At the r²SCAN + spin-orbit coupling level, Se6TiZr2 [C2/m, no. 12] (remark: The undoped crystal's own electrons and holes change the coefficient by 10 μV/K or more up to 10¹⁹ per cm³ at 300 K, up to 10²⁰ at 600 K and up to 10²⁰ at 900 K, and the second set's often at heavier doping and lower temperature too. Those values hang on the gap, and on giving electrons and holes the same relaxation time. r2SCAN usually makes a gap too narrow. HSE06 gives these bands a gap of 0.47 eV) shows an intrinsic S(300 K) along the σ_max axis of 12 μV K⁻¹, an intrinsic S(600 K) along the σ_max axis of -28 μV K⁻¹, an intrinsic S(900 K) along the σ_max axis of -28 μV K⁻¹, an intrinsic S at room temperature along the principal axis with the second-largest σ of 138 μV K⁻¹, an intrinsic S at T = 600 K along the principal axis with the second-largest σ of 89 μV K⁻¹ and an intrinsic S at T = 900 K along the principal axis with the second-largest σ of 76 μV K⁻¹.

At the r²SCAN+rVV10 level, MnSbSe4 [P2/m, no. 10] shows an RMS atomic displacement (Mn, a axis, 298 K) of 0.120 Å, an rms vibrational amplitude of Mn in the b direction at 298 K of 0.090 Å, an rms vibrational amplitude of manganese in the c direction at 298 K of 0.086 Å, an RMS atomic displacement (Sb, a axis, 298 K) of 0.134 Å, an rms vibrational amplitude of Sb in the b direction at 298 K of 0.088 Å and an rms vibrational amplitude of antimony in the c direction at 298 K of 0.091 Å.